First-principles data

vdW-DF-cx predicts that the N_O defect (6-fold site) in tetragonal STO in I4/mcm, No. 140 (1-in-24 replacement) has a net spin moment of the cell of 1 μB and a largest spin moment on one atom of 0.479 μB. r2SCAN gives a freestanding sheet of GeBi2S4 in R-3m, No. 166 (2L) an electron effective mass of 0.17 m_e. PBEsol gives the Ta_Ni defect in spinel nickel germanate (1-in-8 replacement) (remark: doubtful: the moment doesn't fit the electron count, so bands are partly filled on this k-mesh) a net spin moment of the cell of 11.37 μB and a largest spin moment on one atom of 1.501 μB. HLE17 predicts that the (0 0 1) facet of Ta6WC7 in C2/m, No. 12 (thickness t = 13.9 Å) has a density of states within about 0.2 eV of the Fermi level of 0.343 states/eV per atom. HSE06 predicts that the (0001) facet of Mg2In7 in P-31m, No. 162 (thickness t = 21.9 Å) (remark: doubtful: it includes the strain energy of another functional's geometry) has a surface energy of 0.5 J/m2. rev-vdW-DF2 predicts that a freestanding sheet of SnGeBi4Se8 in Cm, No. 8 (2L) (remark: doubtful: the k-mesh, or the interpolation on it, may be too coarse) has a work function of 5.8 eV. LDA predicts that Co2PtTe4 in Fd-3m, No. 227 has a density of states within about 0.4 eV of the Fermi level of 0.465 states/eV per atom. HSE06 gives Fe substituting for Ge in Ba2GeSe4 in P21/m (1 in 4) a calculated widest gap near the Fermi level of 1.028 eV, a calculated gap between filled and empty levels of 0.542 eV, a net spin moment of the cell of 4 μB and a largest spin moment on one atom of 3.562 μB.